{"formula": "Al2Co2Ti", "sg": "R3m, #160", "case": "Au substitutional on Co (next to 6 Al and 6 Co), 1/14 substitution", "xc": "DFT-r2SCAN", "D(E) averaged from about 0.4 eV below to about 0.4 eV above E_F [states/eV per atom]": 0.796, "spin polarisation in the vicinity of the Fermi level [%]": -24.84, "net spin magnetisation per cell [Bohr magnetons]": 13.51, "maximum local spin moment [Bohr magnetons]": 1.200}
{"formula": "LaNiGe2", "sg": "Pnma", "case": "(001) surface, 10.5 Å film", "xc": "DFT-r2SCAN", "average nearest-neighbor distance [angstrom]": 2.527, "film thickness (nucleus to nucleus) [angstrom]": 8.936, "shortest nearest-neighbor distance [angstrom]": 2.253}